{"compound": "B2 adspecies on the Si termination of tetragonal WSi2(112)", "method": "rev-vdW-DF2", "remark": "this method missed its lab check", "formation energy relative to BH3(g) and H2(g) [eV]": -1.21}
{"compound": "Mo((CH3)3CN)2(CH3NCH2)(N(CH3)2) adsorbed on Mo(110) precovered with 24.0 B per nm²", "system": "supercell area of 1.75 nm²", "method": "r2SCAN+rVV10//rev-vdW-DF2", "remark": "the same calculation in rev-vdW-DF2 missed its lab check on clean surfaces; the search may have missed a lower arrangement of the layer", "ΔE_f [Mo(s), CH4(g), NH3(g), H2(g) reference] [eV]": 8.37, "change in adsorption energy relative to the clean surface (positive = weaker binding) [eV]": 1.80}
{"compound": "Al(N(CH3)2)(iPr-amd) adsorbed on Al/Co-terminated CoAl(110)", "system": "iPr-amd: N,N'-diisopropylacetamidinate", "method": "optB88-vdW//rev-vdW-DF2", "remark": "the same calculation in rev-vdW-DF2 missed its lab check", "ΔE_f [Al(s), CH4(g), NH3(g), H2(g) reference] [eV]": 4.29}
{"compound": "HCO adsorbed on Ir(111) precovered with 11.6 F per nm²", "system": "1.03 nm² cell", "method": "r2SCAN+rVV10//rev-vdW-DF2", "remark": "the same calculation in rev-vdW-DF2 missed its lab check on clean surfaces", "formation energy referenced to gas-phase CH4, H2O and H2 [eV]": 0.84, "change in adsorption energy relative to the clean surface (positive = weaker binding) [eV]": -0.35}
{"compound": "adsorbed P2 on the Si-terminated (011) surface of MnP-type RhSi (axis convention b < a < c)", "method": "optB88-vdW//rev-vdW-DF2", "remark": "the same calculation in rev-vdW-DF2 missed its lab check", "formation energy relative to PH3(g) and H2(g) [eV]": -1.52}
{"compound": "CCHCHCHC on Al/Ir-terminated IrAl(110)", "method": "optB88-vdW//rev-vdW-DF2", "remark": "the same calculation in rev-vdW-DF2 missed its lab check", "formation energy relative to CH4(g) and H2(g) [eV]": 5.76}
{"compound": "interstitial H near the interface of SiO2 on the polar faces of 4H-SiC", "system": "2.0 Å into the amorphous SiO2 from interface 2, the C face, (000-1), of 4H-SiC against SiO2, bonded to 1 O at charge +1, bonded to 1 C at charge -1, Fermi level at the VBM of 4H-SiC, against H2 molecules", "method": "HISS", "remark": "one site in one model; the H stays a proton, with its electrons on the stack's own atoms; not checked against measurements", "defect formation energy in charge state 0 [eV]": 0.54}
{"compound": "CH3CHCHC adsorbed on Ni/Si-terminated NiSi(111)", "method": "r2SCAN+rVV10//rev-vdW-DF2", "remark": "the same calculation in rev-vdW-DF2 missed its lab check", "formation energy relative to CH4(g) and H2(g) [eV]": 3.90}